The (110) surface plane of Cu1 Ru1 Zn2 (space group No. 225) (8.3 Å thin film) was studied in N12, where its calculated band gap equals 0.00 eV.
Co2 Pt1 W1 (space group No. 63) was studied in DFT (r2SCAN), where its calculated band gap equals 0.00 eV.